## amorphous InGaZnO4 of low density (5.24 g/cm³), O atom (neighbours Zn at 1.94 Å (which has 4 O), Zn at 2.05 Å (4 O), In at 2.11 Å (4 O), In at 2.41 Å (6 O)), defect-free, quenched sample 4, 1 eV broadening, energy scale calibrated to ZnO's measured peak
r²SCAN with half a core hole results
remark: such values missed their lab check; a learned potential made the glass
rising-edge energy at 0.25 Mb in the O K-edge absorption spectrum: 531.41 eV
O K-edge XAS centroid (528–548 eV): 538.28 eV
oxygen K-edge absorption peak energy (1st of 2 peaks): 536.6 eV
energy of the 2nd of 2 peaks in the O K-edge XANES: 542.9 eV

## amorphous oxide with a metal composition of In:Ga:Zn = 1:3:2, O atom (neighbours Ga at 1.90 Å (which has 3 O), Ga at 1.91 Å (4 O), Zn at 2.17 Å (5 O), In at 2.19 Å (5 O); 2.96 Å from the defect) at an O vacancy (charge 0; the missing O was bonded to 1 In and 2 Ga; nearest metals Ga at 1.5 Å, Ga at 1.6 Å, In at 2.7 Å, Zn at 3.3 Å and In at 3.5 Å), 1 eV line broadening, absolute energy scale set by the measured peak of ZnO
r²SCAN with half a core hole results
remark: such values missed their lab check; a learned potential made the glass
rising-edge energy at 0.25 Mb in the O K-edge absorption spectrum: 532.34 eV
O K-edge XAS centroid (528–548 eV): 539.11 eV
oxygen K-edge absorption peak energy (1st of 3 peaks): 535.5 eV
energy of the 2nd of 3 peaks in the O K-edge XANES: 537.6 eV
energy position of peak 3 of 3 in the O K-edge absorption spectrum: 545.1 eV